{"formula": "PbSn3O4", "sg": "P4/nmm", "xc": "DFT-r2SCAN", "fraction of tin s states at the valence band edge [%]": 36}
{"formula": "InSn2Br5", "sg": "I4/mcm", "xc": "r²SCAN+rVV10", "fraction of tin s states at the valence band edge [%]": 14}
{"formula": "CaSnS2", "sg": "Cmcm", "xc": "r²SCAN+rVV10", "fraction of tin s states at the valence band edge [%]": 34}
{"formula": "SnS", "sg": "Cmc21", "xc": "r²SCAN+rVV10", "fraction of tin s states at the valence band edge [%]": 32}
{"formula": "ilmenite-type TiSnO3", "sg": "R-3", "xc": "DFT-r2SCAN", "fraction of tin s states at the valence band edge [%]": 43}
{"formula": "TiSn2O4", "sg": "P21/c", "xc": "DFT-r2SCAN", "fraction of tin s states at the valence band edge [%]": 41}